* V2MoGe2 (No. 127): TM theoretical band gap 0.00 eV
* UNiGa5 (No. 123), neutral Ni_{Ga} defect (12-fold site), 28-atom cell: DFT (PBEsol) (remark: not the ground state; doubtful) net spin moment of the cell 3.874 μB
* Al2CO (I-42d): GAM static permittivity 12.2
* AgCu2BiF8 (No. 97), neutral Ag_{i} defect, 24-atom cell: SCAN+rVV10 net spin moment of the cell 3 μB, largest spin moment on one atom 0.604 μB
* RhTeBr, O_{Br} defect in a sheet, 1 in 12: r²SCAN+D3(BJ) electron affinity 4.89 eV
* Cs2PdSb2 (No. 15), Ir_{Pd} defect, 1 in 6: r2SCAN meta-GGA substitution energy 1.63 eV
* ZrMo3S6Te2 (No. 156), neutral Mo_{Te} defect (site 1 of 2), 36-atom cell, from the pure elements: DFT-LDA (remark: doubtful: it includes the strain energy of another functional's geometry) defect formation energy 4.04 eV
* SrAu6Ge (R-3m), (10-10) surface, 9.9 Å film: DFT (PBEsol) work function 4.33 eV
* TiNbO4 (No. 109), (110) slab, 4.7 Å film: r2SCAN meta-GGA work function 4.11 eV
* B2 PdIn, Mo_{In} defect, 1 in 16: r2SCAN meta-GGA density of states within about 0.4 eV of the Fermi level 0.340 states/eV per atom, spin polarisation near the Fermi level -6.09 %, net spin moment of the cell 3.676 μB, largest spin moment on one atom 2.711 μB
* Ta2Mo (C2/m): EAM (force field) volume 17.2 Å³ per atom
* ordered PdIn0.5Ga0.5 (No. 194), (10-10) slab, 10.8 Å film: DFT (PBEsol) density of states within about 0.2 eV of the Fermi level 0.390 states/eV per atom